formula  symmetry  functional  result
Mg₂Sb₂Te₅  P3̄m1, #164  r2SCAN+rVV10  volume 30.1 Å³/atom
chalcopyrite CuAlSe₂  -  hybrid DFT (HSE06)  magnetic moment 0.00 μB/atom